PET-OMAD-S (machine-learned potential) run on triclinic TiHfMg2N4 (P1) finished: G_VRH = 141.9 GPa, Young's modulus (Voigt–Reuss–Hill average) = 339.4 GPa, highest Γ-point phonon frequency of the simulation cell = 703.1 cm⁻¹, Poisson's ratio (Voigt–Reuss–Hill average) = 0.196, polycrystalline longitudinal sound velocity = 7.546 km/s, shear sound speed (polycrystalline) = 4.642 km/s